Simulation summary

[GGA-PBEsol] zinc-blende InP(110) surface, t_film = 10.4 Å: average nearest-neighbor distance = 2.528 Å, film thickness measured between the outermost atomic centers = 8.765 Å, separation of the closest pair of atoms = 2.508 Å
[GGA-PBE] dhcp Cu(0001) surface, t_film = 4.2 Å: average nearest-neighbor distance = 2.563 Å, film thickness measured between the outermost atomic centers = 2.087 Å, separation of the closest pair of atoms = 2.563 Å
[GGA-PBE] tetragonal C2 Ti1 Zr1(110) surface [P4/mmm], t_film = 20.5 Å: average nearest-neighbor distance = 2.229 Å, film thickness measured between the outermost atomic centers = 18.27 Å, separation of the closest pair of atoms = 2.074 Å
[GGA-PBEsol] trigonal Hg1 O2 Zn1(11-20) surface [P3m1], t_film = 8.3 Å: average nearest-neighbor distance = 1.945 Å, film thickness measured between the outermost atomic centers = 7.005 Å, separation of the closest pair of atoms = 1.831 Å
[GGA-PBE] monoclinic Al1 In1 O3(001) surface [C2/m], t_film = 17.6 Å: average nearest-neighbor distance = 1.855 Å, film thickness measured between the outermost atomic centers = 16.51 Å, separation of the closest pair of atoms = 1.758 Å
[GGA-PBEsol] B2 Ru1, film, in (100) orientation,, ~7 Å thick, outermost Ru replaced by Ir: average nearest-neighbor distance = 1.881 Å, thickness excluding van der Waals radii = 5.697 Å, distance from a substituent to the closest unsubstituted atom of the slab = 2.076 Å
[GGA-PBEsol] MoRu [P-6m2], (11-20) surface, 6.8 Å film: average nearest-neighbor distance = 2.580 Å, film thickness measured between the outermost atomic centers = 5.287 Å, separation of the closest pair of atoms = 2.552 Å
[GGA-PBE] Ni3S2, (10-11) film, about 12 Å thick, with Ga for the outermost Ni: average nearest-neighbor distance = 2.298 Å, thickness excluding van der Waals radii = 12.26 Å, distance from a substituent to the closest unsubstituted atom of the slab = 2.666 Å
[GGA-PBE] hexagonal Ca1 F1 I1(11-20) surface [P63/mmc], t_film = 8.3 Å: average nearest-neighbor distance = 2.469 Å, film thickness measured between the outermost atomic centers = 6.178 Å, separation of the closest pair of atoms = 2.142 Å
[PBE+D3(BJ)] beta-ZrNBr, nanosheet, 3 layers thick: average nearest-neighbor distance = 2.390 Å, thickness excluding van der Waals radii = 26.05 Å, average interlayer spacing = 9.743 Å
[GGA-PBEsol] orthorhombic Ta1 W2(001) surface [Fmmm], t_film = 13.5 Å: average nearest-neighbor distance = 2.712 Å, film thickness measured between the outermost atomic centers = 11.17 Å, separation of the closest pair of atoms = 2.699 Å
[GGA-PBEsol] LiAgF2 [P63/mmc], (11-20) surface, 7.3 Å film: average nearest-neighbor distance = 2.022 Å, film thickness measured between the outermost atomic centers = 5.906 Å, separation of the closest pair of atoms = 1.897 Å
[r²SCAN] hexagonal Na3Sb [P63/mmc], (0001) surface, 14.3 Å film: average nearest-neighbor distance = 3.094 Å, film thickness measured between the outermost atomic centers = 12.41 Å, separation of the closest pair of atoms = 3.071 Å
[GGA-PBE] trigonal C1 N1 Ti2(10-10) surface [P-3m1], t_film = 10.4 Å: average nearest-neighbor distance = 2.099 Å, film thickness measured between the outermost atomic centers = 8.957 Å, separation of the closest pair of atoms = 2.049 Å
[GGA-PBE] orthorhombic Cu1 Na2 O2(010) surface [Immm], t_film = 9.1 Å: average nearest-neighbor distance = 2.097 Å, film thickness measured between the outermost atomic centers = 6.910 Å, separation of the closest pair of atoms = 1.968 Å
[GGA-PBEsol] trigonal Ba1 Ca2 F6(10-10) surface [P-3m1], t_film = 7.0 Å: average nearest-neighbor distance = 2.252 Å, film thickness measured between the outermost atomic centers = 6.054 Å, separation of the closest pair of atoms = 2.086 Å
[GGA-PBE] cubic Cl6 K2 W1(111) surface [Fm-3m], t_film = 5.8 Å: average nearest-neighbor distance = 2.584 Å, film thickness measured between the outermost atomic centers = 2.757 Å, separation of the closest pair of atoms = 2.387 Å
[r²SCAN+D3(BJ)] orthorhombic Mo1 Se4 W1 [Pmmn], nanosheet, 1L: average nearest-neighbor distance = 2.528 Å, thickness excluding van der Waals radii = 3.326 Å, lattice parameter a = 3.304 Å, unit-cell parameter b = 5.724 Å
[GGA-PBEsol] trigonal In3 Ni2(0001) surface [P-3m1], t_film = 5.3 Å: average nearest-neighbor distance = 2.653 Å, film thickness measured between the outermost atomic centers = 3.696 Å, separation of the closest pair of atoms = 2.643 Å
[rev-vdW-DF2] 2H-MoTe2, nanosheet, 2 layers thick: average nearest-neighbor distance = 2.729 Å, thickness excluding van der Waals radii = 10.65 Å, average interlayer spacing = 7.027 Å
[r²SCAN] orthorhombic Cd3 S1 Se2(010) surface [Cmc21], t_film = 3.7 Å: average nearest-neighbor distance = 2.510 Å, film thickness measured between the outermost atomic centers = 2.010 Å, separation of the closest pair of atoms = 2.466 Å
[GGA-PBEsol] orthorhombic Al2 Cu1(110) surface [Pmmm], t_film = 8.7 Å: average nearest-neighbor distance = 2.612 Å, film thickness measured between the outermost atomic centers = 6.709 Å, separation of the closest pair of atoms = 2.565 Å
[GGA-PBEsol] trigonal Al1 N2 Sc1(11-20) surface [P3m1], t_film = 6.7 Å: average nearest-neighbor distance = 1.888 Å, film thickness measured between the outermost atomic centers = 5.221 Å, separation of the closest pair of atoms = 1.815 Å
[GGA-PBE] zinc-blende AlAs(110) surface, t_film = 22.3 Å: average nearest-neighbor distance = 2.471 Å, film thickness measured between the outermost atomic centers = 20.72 Å, separation of the closest pair of atoms = 2.445 Å